DFT results

Formula & System & Theory & Remark & Result \\
\hline
Co-doped (10-11)[1-210] symmetric tilt GB in hcp Ru & one solute atom per 0.66 nm² & r²SCAN & this method missed its lab check & impurity segregation energy from substitutional solution in bulk ruthenium, energetically most favourable site (negative if bound) -0.43 eV \\
Ag at the coincidence interface of Ru(0001) with β-Si3N4(0001) & one solute atom per 1.58 nm², matched at 25:3 surface cells, rotated by 30°, Si3N4 strained by 2.6% and 2.6% & RPBE & not checked against measurements; an idealized interface, with no sites tried inside the Si3N4 & impurity segregation energy from substitutional solution in bulk ruthenium, energetically most favourable site (negative if bound) -1.46 eV \\
Ti at the coincidence interface of Ru(0001) with N-terminated TiN(111) & substituting for Ru 0.5 Å from the interface plane, one solute atom per 1.01 nm², matched at 16:13 surface cells, rotated by 13.9°, TiN strained by 0.3% and 0.3% & r²SCAN & not checked against measurements; an idealized interface, with no sites tried inside the TiN & ΔE_seg (bulk Ru substitutional reference, negative = exothermic segregation) -1.45 eV \\